DFT results

compound	symmetry	case	method	remark	result
ferroelectric orthorhombic (Pca2_1) HfO<sub>2</sub> with 1.56% uncompensated oxygen vacancies (per O site)	-	Hf<sub>32</sub>O<sub>63</sub> cell, zero applied stress, homogeneous P reversal with polar → spacer and spacer → polar layer transformation	HSE06 on r2SCAN+rVV10 geometries	another path to the same state is lower	theoretical band gap (at the transition state) 2.85 eV
reaction [Ru(H<sub>2</sub>O)<sub>6</sub>]²⁺ + NO<sub>3</sub>⁻ ⇌ [Ru(NO<sub>3</sub>)(H<sub>2</sub>O)<sub>5</sub>]⁺ + H<sub>2</sub>O in aqueous solution	-	ligand, in any protonation state: nitrate	ωB97M-V/SMD//B3LYP-D4 with 12 explicit outer waters	this method missed its lab check; the method's mean absolute error on like measurements is 1.8 log units; a structure keeps a stray imaginary mode	log K for binding at 25 °C 2.9; standard free energy of reaction (ΔG°_r, 25 °C) -16.6 kJ/mol
isolated neutral Sc–Tl diatomic system	-	pair energy minus the sum of the isolated-atom energies, lowest state found	scalar-relativistic ωB97M-V	not checked against measurements; lacks spin-orbit coupling, which matters here	E<sub>int</sub> at R = 1 Å 182.6 eV; E<sub>int</sub> at R = 1.1 Å 121.4 eV; E<sub>int</sub> at R = 1.2 Å 82.20 eV; E<sub>int</sub> at R = 1.3 Å 56.39 eV; E<sub>int</sub> at R = 1.4 Å 38.97 eV; E<sub>int</sub> at R = 1.5 Å 27.04 eV
amorphous SiOCN with 11% H (modelled as Si40O40N18C10H14)	-	reaction Si-N + H2 → Si-H + H-N of one molecule with one Si-N bond, at one 1.77 Å bond picked as typical, with the attacked Si bonded to 1 O, 2 N and 1 C, and the leaving N to 3 Si at angles of 107° and 122° to the bond	r2SCAN on r2SCAN+rVV10 geometries	not checked against measurements; the glass is a bond-switching model	energy of the molecular precursor state relative to the gas-phase molecule plus the empty glass 1.45 eV
cleavage of the Si–O bond of Si(OSiH<sub>3</sub>)<sub>2</sub>(CH<sub>3</sub>)–OSiH<sub>3</sub>, a molecular model of a low-κ organosilicate dielectric, by HF together with HCl in water	-	3 extra explicit H2O, [preassociated etchant] = 1 M, associative mechanism	ωB97M-V/SMD//B3LYP-D4	this method missed its lab check	gas-phase electronic component of the free-energy barrier at 25 °C -3.8 kJ/mol; continuum solvation term of the activation Gibbs energy ΔG‡ at 25 °C 8.9 kJ/mol; ΔZPVE term in ΔG‡ (25 °C) 12.0 kJ/mol; thermal enthalpy correction to ΔG‡ (excluding ZPE) at 25 °C -1.3 kJ/mol; entropic component of the activation free energy (−TΔS, 25 °C) 59.5 kJ/mol
gas-phase reaction PtMe2(PMe3)2 → PtMe(PMe3)2 + Me	-	-	a collision-limit estimate on r2SCAN-D4//PBE0-D3(BJ)	not checked against measurements	maximum possible log10 k∞ at 200 °C, k∞ in s⁻¹ -8.5; maximum possible log10 k∞ at 300 °C, k∞ in s⁻¹ -3.6; maximum possible log10 k∞ at 400 °C, k∞ in s⁻¹ -0.2
gas-phase oxidative addition of Si<sub>2</sub>H<sub>6</sub> to Pt(CH<sub>2</sub>CHCH<sub>2</sub>)<sub>2</sub> to form Pt(CH<sub>2</sub>CHCH<sub>2</sub>)<sub>2</sub>(SiH<sub>3</sub>)<sub>2</sub>	-	-	transition-state theory with Eckart tunneling on PBE0-D3(BJ)//ωB97X-D3(BJ)	the same calculation in ωB97M-V missed its lab check on rates; may be far slower at low pressure	log₁₀ of the second-order rate constant (cm³ molecule⁻¹ s⁻¹) in the infinite-pressure limit at 100 °C -20.3; log₁₀ of the second-order rate constant (cm³ molecule⁻¹ s⁻¹) in the infinite-pressure limit at 200 °C -19.1; log₁₀ of the second-order rate constant (cm³ molecule⁻¹ s⁻¹) in the infinite-pressure limit at 300 °C -18.3; log₁₀ of the second-order rate constant (cm³ molecule⁻¹ s⁻¹) in the infinite-pressure limit at 400 °C -17.7
copper	Fm-3m, no. 225	substitutional Ti-Cl pair (both on Cu sites), 108-site supercell, pair separation 4.58 Å, lattice-site separation 4.37 Å, 2 common host neighbors	DFT-r2SCAN	-	d<sub>min</sub>(Cl-Cu) 2.48 Å; off-centre shift of chlorine relative to its lattice site 0.19 Å
clean molybdenum (110) surface	-	reaction Hf(NMe2)4 → C8H23HfN4* + H* (by C-H scission; Hf(NMe2)4 = tetrakis(dimethylamido)hafnium) at a full inhibitor layer of (dimethylamino)trimethylsilane (bound by SiMe3(NMe2) → SiC5H14N* + ½ H2; 2.0 per nm²), less one molecule per cell,, 1.54 nm² of surface per supercell	optB88-vdW//r2SCAN+rVV10	not checked against measurements; its electronic state is in doubt	TS energy relative to separated reactants -1.79 eV; E<sub>a</sub> from the adsorbed state 0.39 eV; change in transition-state energy on inhibition, inhibited minus uninhibited, most favourable site on each surface 0.98 eV
cubic gallium(III) phosphide	-	Ru substituting for Ga	DFT-HSE06	-	nearest-neighbor Ru-P distance (charge state +1) 2.26 Å; off-center distance of the Ru dopant, charge state +1 0.07 Å; nearest-neighbor Ru-P distance (charge state 0) 2.27 Å; off-center distance of the Ru dopant, charge state 0 0.07 Å; nearest-neighbor Ru-P distance (charge state -1) 2.25 Å; off-center distance of the Ru dopant, charge state -1 0.25 Å
an adlayer of CO on Si-terminated HfSi(210) (axes b < c < a)	-	1.07 nm² cell	rev-vdW-DF2	-	φ (coverage 7.5 nm⁻²) 5.46 eV; mean Bader charge per adsorbate at 7.5 per nm² -0.31 e; φ (coverage 9.4 nm⁻²) 5.68 eV; mean Bader charge per adsorbate at 9.4 per nm² -0.32 e; φ (coverage 11.2 nm⁻²) 5.90 eV; mean Bader charge per adsorbate at 11.2 per nm² -0.34 e
a free-standing (-201) film of 8 cation layers cut from β (C2/m) Ga2O3	-	indexed on a 12.2 × 3.0 × 5.8 Å cell, bare	r2SCAN+rVV10	not checked against measurements	⟨d<sub>bond</sub>⟩ in cation layer 1 from the surface (both faces averaged) 1.915 Å; ⟨d<sub>bond</sub>⟩ in cation layer 2 from the surface (both faces averaged) 1.926 Å; ⟨d<sub>bond</sub>⟩ in cation layer 3 from the surface (both faces averaged) 1.930 Å; ⟨d<sub>bond</sub>⟩ in cation layer 4 from the surface (both faces averaged) 1.930 Å
amorphous Si<sub>2</sub>N<sub>2</sub>O functionalized with NH<sub>2</sub> at 1.7/nm², OH at 3.4/nm² and NH at 3.4/nm²	-	tricarbonyl(trimethylenemethane)ruthenium adsorbed, 1.18 nm² of surface per supercell	optB88-vdW//r2SCAN+rVV10	not checked against measurements; one patch of a glass that a learned potential made; the slab has a lower form	energy change on adsorption of the intact molecule (negative if bound) -0.86 eV
the reaction SiCl3N(CH3)2* → SiCl2N(CH3)2* + Cl* on Si-terminated MnP-type RhSi(011) (axes b < a < c)	-	-	r2SCAN+rVV10//rev-vdW-DF2	not checked against measurements	surface reaction energy ΔE, each adsorbate in its own cell -1.70 eV
α-cristobalite SiO2(101) with 4.9 single silanols per nm²	-	etch step (*O)3SnF + H2O(g) → (*O)2SnF(OH)···*OH (H2O adding across the Sn-O back bond; Sn in place of the reacting Si atom), 1.63 nm² cell	transition-state theory on RPBE//r2SCAN+rVV10	r2SCAN+rVV10 missed its lab check on barriers	decadic logarithm of the barrier-crossing frequency per vacant site in s⁻¹ from the gas at 1 Torr and 250 °C -0.5; decadic logarithm of the barrier-crossing frequency per vacant site in s⁻¹ from the gas at 1 Torr and 600 °C 0.5; log10 of the elementary-step rate constant in s⁻¹ from the adsorbed state at T = 25 °C 5.0; log10 of the elementary-step rate constant in s⁻¹ from the adsorbed state at T = 250 °C 8.4
TiN(111) with a full O layer on the sites of the next N layer and one third of the O terminated by H, versus amorphous SiO<sub>2</sub> (4.1 OH/nm²)	-	initial uptake of trichloro(cyclopentadienyl)hafnium with no inhibitor, p<sub>precursor</sub> = 10 Pa	transition-state theory on optB88-vdW//r2SCAN+rVV10 (no better than guessing on published processes)	r2SCAN+rVV10 missed its lab check on sticking probabilities; first steps on ideal surfaces, not a film's selectivity; one patch of a glass that a learned potential made; the slab has a lower form; this approach missed its lab check on selectivity; uptake on SiO2 may be too low; uptake on oxidised TiN may be too low	lg of the uptake rate on surface-oxidised TiN relative to that on SiO<sub>2</sub>, at 150 °C -3.2; lg of the uptake rate on surface-oxidised TiN relative to that on SiO<sub>2</sub>, at 250 °C -2.9; lg of the uptake rate on surface-oxidised TiN relative to that on SiO<sub>2</sub>, at 350 °C -2.4
gaseous TiCl3(NEt2)	-	-	PBE0-D3(BJ)	-	shortest Ti–Cl bond distance between the central atom and a ligand 2.190 Å; r<sub>max</sub>(Ti–Cl), central atom to ligand 2.209 Å; interatomic distance between the central titanium atom and the nitrogen atom of the ligand 1.820 Å; central Ti atomic charge from intrinsic atomic orbitals 1.22 e; Bader partial charge on the Ti centre 2.07 e
melt-quenched amorphous InGaZnO<sub>4</sub> (quench rate 270 K/ps)	-	O atom (of a hydroxyl; neighbours Zn at 1.97 Å (which has 5 O), In at 2.13 Å (6 O); H at 0.984 Å; 0.98 Å from the defect) at interstitial H (charge +1; as a hydroxyl; nearest metals Zn at 2.3 Å, In at 2.6 Å, Ga at 2.6 Å, Zn at 2.7 Å and In at 3.0 Å), convolved with a 1 eV broadening function, energies calibrated on the observed peak of ZnO	r2SCAN with half a core hole	not checked against measurements; a learned potential made the glass	O K-edge XANES peak height (absolute cross section, peak 1 of 4) 0.64 Mb; O K-edge XANES peak height (absolute cross section, 2nd of 4 peaks) 1.13 Mb; O K-edge NEXAFS cross section at the 3rd of 4 maxima 1.13 Mb; absolute height of the 4th of 4 oxygen K-edge XAS peaks 0.54 Mb
gas-phase reaction Sb(OEt)3 → Sb(OH)(OEt)2 + C2H4	-	-	transition-state theory on PBE0-D3(BJ)	not checked against measurements	log10[k∞(200 °C)/s⁻¹] -14.4; log10[k∞(300 °C)/s⁻¹] -9.5; log10[k∞(400 °C)/s⁻¹] -6.1
tantalum heminitride	P-31m, no. 162	vacancy-assisted Au migration, substitutional on the Ta site, paired with a Ta vacancy, chemical potentials limited by the elemental phases or spontaneous vacancy formation, competing compounds neglected	PBEsol on r2SCAN geometries	the same calculation in r2SCAN missed its lab check; diffusion in real samples may be far faster	Q with thermal equilibrium vacancies (Ta-rich limit) 6.19 eV; Q with thermal equilibrium vacancies (N-rich limit) 4.60 eV
reaction Ru(acac)2(CO)2* + O* → Ru(CH3C(O)CHC(CH2)O)(acac)(CO)2* + OH* on Ru(0001)	-	acac: acetylacetonate	harmonic transition-state theory on optB88-vdW//rev-vdW-DF2	the same calculation in rev-vdW-DF2 missed its lab check on barriers	common logarithm of the rate constant of the forward reaction in s⁻¹ per site, at 200 °C and unit coverages 1.9; common logarithm of the rate constant of the forward reaction in s⁻¹ per site, at 300 °C and unit coverages 3.9; common logarithm of the rate constant of the forward reaction in s⁻¹ per site, at 400 °C and unit coverages 5.3; log10(k<sub>rev</sub>/s⁻¹) at 300 °C, per site at unit coverages -3.9
beta-carborundum	-	Ag interstitial migration, path: the lowest for long-range travel, charge +1	DFT-HSE06	not checked against measurements	E<sub>mig</sub> 1.11 eV
initially clean a-Al<sub>2</sub>O<sub>3</sub> after O → 2 Cl exchange at 7.2 O sites per nm²	-	reaction O(surface) + Cl2(g) → 2 Cl(surface) + 1/2 O2(g), periodic surface cell, 1.11 nm² in area	RPBE//r2SCAN+rVV10	not checked against measurements; a rebuilt layer, which a real surface needn't reach; one patch of a glass that a learned potential made	mean energy change of the reaction on going from zero to this coverage 0.17 eV
iridium	Fm-3m, no. 225	Hf substituting for Ir at the (111) coherent twin boundary	DFT-r2SCAN	-	hafnium Bader net charge at the nearest site to the fault plane 1.84 e; nearest-neighbor distance of Hf on the site nearest the fault plane 2.738 Å; net atomic charge of Hf from Bader analysis, far from the fault 1.84 e; nearest-neighbor distance of Hf far from the fault 2.733 Å; V<sub>rel</sub> (far from the fault) 4.6 Å3
amorphous GaZnO_x (Ga/Zn = 2/1)	-	Zn atom (bonded to 3 O and 1 H; to 4 O without the defect; 1.69 Å from the defect) at an O vacancy holding one H (charge -1; as H on metal; the missing O was bonded to 2 Ga and 1 Zn; nearest metals Ga at 1.3 Å, Ga at 2.0 Å, Zn at 2.1 Å, Ga at 3.1 Å and Ga at 3.3 Å)	HSE06 on r2SCAN geometries	such values missed their lab check; a learned potential made the glass; metals trap two of the electrons, and in HSE06 such forms are almost never as stable as charge +1; the sign means little, as η is near 1	QCC C_Q for Zn-67 -27.8 MHz
interstitial molecular O<sub>2</sub> in amorphous In-Ga-Zn-O with In:Ga:Zn of 3:2:1	-	adjacent to a void, where the 0 charge state is a spin-triplet O<sub>2</sub> molecule with one O coordinated to no cation and the other to In at 2.39 Å, Fermi energy at the conduction band edge, with respect to gaseous O<sub>2</sub>	HISS	a learned potential made the glass; not checked against measurements, and a related check on crystals missed; without dispersion; one site in one model	defect formation energy, q = 0 1.67 eV; defect formation energy, q = -1 0.10 eV; defect formation energy, q = -2 -1.09 eV
Pca2_1 Hf<sub>0.5</sub>Zr<sub>0.5</sub>O<sub>2</sub>:(Al,Ge) with 6.25% Al and 3.12% Ge on the cation sublattice and 1.56% charge-compensating V_O on the O sublattice	-	stress-free, one Zr<sub>15</sub>Hf<sub>14</sub>Al<sub>2</sub>GeO<sub>63</sub> SQS, monodomain, 1 = long axis, 3 = polarization direction with fluorite as the nonpolar reference	DFT-PBEsol	not checked against measurements	piezoelectric strain coefficient d33,f of a laterally clamped film, along c -4.45 pm/V
Pca2₁ Hf<sub>0.5</sub>Zr<sub>0.5</sub>O<sub>2</sub> with 6.25% Ti on the cation sites	-	(111) film, -2% biaxial strain, Hf<sub>15</sub>Zr<sub>15</sub>Ti<sub>2</sub>O<sub>64</sub> SQS cell, single domain, axis 1 = long axis, axis 3 ∥ P (fluorite reference)	DFT-PBEsol	not checked against measurements	elastic stiffness constant C<sub>44</sub> 87 GPa; elastic stiffness constant C<sub>55</sub> 95 GPa; elastic stiffness constant C<sub>66</sub> 134 GPa
β-Si<sub>3</sub>N<sub>4</sub>(0001) termination carrying 6.0 NH<sub>2</sub> + 6.0 NH per nm²	-	adsorbed product of the step N-H* + GaEt3 → N-GaEt2* + C2H6, surface coverage 0.67 nm⁻²	r2SCAN on r2SCAN+rVV10 geometries	the product may have lower forms	change in the vacuum energy level from the adsorbate-free to the adsorbate-covered surface 0.35 eV
O<sub>2</sub> on TiN(111) covered by a full layer of O at the positions the next N atoms would take	-	1.08 intact molecules per nm²	rev-vdW-DF2	not checked against measurements; an idealized termination; at best metastable, as a reacted form is lower in r2SCAN+rVV10; a bond of the surface opens	adsorption energy (negative if bound) -2.08 eV
gas-phase DEA reaction RuO<sub>3</sub>F<sub>2</sub> + e⁻ → RuO<sub>2</sub>F<sub>2</sub> + O⁻	-	-	ωB97M-V//ωB97X-D3(BJ)	not checked against measurements; unsure, as CCSD(T) disagrees; spin-contaminated	thermodynamic threshold energy at 0 K -0.03 eV
a Si dangling bond (backed by two N and one O) near the interface of Si2N2O on Si(001)	-	3.5 Å into the amorphous Si2N2O from interface 1, total charge 0, reaction: Si• + HF → Si-F + H	r2SCAN + transition-state theory with a kT/h prefactor	one path at one site in one model; the released atom ends up bonded, not free; an end point may not be fully relaxed; not checked against measurements	log10(k<sub>forward</sub> [s⁻¹]), ZPE included, at 125 °C 3.7; log10(k<sub>forward</sub> [s⁻¹]), ZPE included, at 400 °C 7.7; log10 of the ZPE-corrected reverse rate constant in s⁻¹ at 125 °C -6.2; log10 of the ZPE-corrected reverse rate constant in s⁻¹ at 400 °C 1.8